We ran r2SCAN on LiGaTiO4 in P4_122 and found that its density is 4.46 g/cm³, its energy above competing phases is 9 meV/atom and its cohesive energy is 5.62 eV/atom.

When LiN2 in P6_3/mmc is calculated with r2SCAN, the density is 2.00 g/cm³, the energy above competing phases is -15 meV/atom, the cohesive energy is 4.00 eV/atom and the states at Fermi level is 0.29 per eV per atom.